DFT results

We ran one-shot HSE06 on r2SCAN+rVV10 orbitals and geometries on a free-standing (011) slab of monoclinic (P21/c) Hf$_{0.5}$Zr$_{0.5}$O$_2$ with 8 cation layers (alternating planes of hafnium and zirconium, subjected to a biaxial strain of -3%, pristine surfaces) (remark: not checked against measurements) and found that its specific surface energy (mean of both faces, relative to the equally strained crystal) is 1.52 J/m², its total energy referenced to the zero-strain bulk monoclinic phase (space group P21/c) is 494.8 meV per cation and its excess energy of the equally strained parent bulk over the zero-strain bulk monoclinic polymorph (P21/c) is 76.1 meV per cation.

When a free-standing (001) film of 6 cation layers cut from monoclinic (P21/c) HfO2 (with 2 × (O replaced by 2 F) on each face per 26 Å² cell) is calculated with r2SCAN on r2SCAN+rVV10 geometries (remark: not checked against measurements), the specific surface energy (mean of both faces, relative to the crystal and free HF and H2O at 0 K) is -1.09 J/m², the formation energy relative to bulk monoclinic P21/c and gas-phase HF and H$_2$O at 0 K is -299.6 meV per cation, the reaction energy ΔE$_r$ of the pristine film with HF, releasing H$_2$O, per O replaced by 2 F (negative if favourable) is -2.353 eV and the absolute vacuum-level difference between the two surfaces is 0.00 eV.

We ran LDA on r2SCAN+rVV10 geometries on an unsupported (110) nanosheet comprising 8 cationic layers of orthorhombic Pca21-ZrO$_2$ (c as the polar axis, uptake of 1 HCl per surface in a 37 Å² cell) (remark: not checked against measurements) and found that its specific surface energy (mean of both faces, relative to the crystal and free HCl at 0 K) is 0.58 J/m², its energy with respect to the bulk monoclinic (P21/c) phase and isolated HCl at 0 K is 208.0 meV per cation, its relative energy of the parent bulk polymorph, referenced to bulk monoclinic P21/c is 40.1 meV per cation and its reaction energy per HCl taken up by the bare film (negative if exothermic) is -2.653 eV.